Computed values

A (112̄0) slab of LaY₄Al₂ (about 8 Å thick, orientation given in the ordered crystal's axes, with indium in place of the outermost aluminum) was studied in mBEEF, where its DOS within ~0.2 eV of EF equals 1.115 states/eV per atom.
Within mBEEF, tetragonal Ti₃Fe₂Ga (P4/mmm, #123) is found to have a DOS within ~0.2 eV of EF of 0.450 states/eV per atom.
Within vdW-DF-C09, the (100) surface of ZrMnPt2 (I-4m2) (3.9 Å film) is found to have a DOS within ~0.2 eV of EF of 1.058 states/eV per atom, a spin polarization near EF of -34.06 % and a largest local magnetic moment (spin contribution) of 4.344 μB.
Within r²SCAN, a (100) slab of CaFeC (about 12 Å thick, orientation given in the ordered crystal's axes, with cadmium in place of the outermost calcium) is found to have a DOS within ~0.2 eV of EF of 0.477 states/eV per atom.
Within r²SCAN, a sheet of VSn2S6 (R-3) (2 layers) is found to have a DOS within ~0.2 eV of EF of 0.292 states/eV per atom.
tetragonal IrCoGe₂ (P4/mmm, #123) was studied in r²SCAN, where its DOS within ~0.2 eV of EF equals 0.526 states/eV per atom, its ⟨vF⟩ equals 5.364 10⁵ m/s, its spin polarization near EF equals -11.90 % and its largest local magnetic moment (spin contribution) equals 0.895 μB.
Within GGA-PBEsol, tetragonal BaLa₃ (110) (P4/mmm, #123) (film thickness 13.1 Å) is found to have a DOS within ~0.2 eV of EF of 1.699 states/eV per atom.
Within GGA-PBEsol, a (100) slab of CaPd₄In₂ (about 8 Å thick, orientation given in the ordered crystal's axes, with lead in place of the outermost indium) (remark: doubtful) is found to have a DOS within ~0.2 eV of EF of 0.595 states/eV per atom.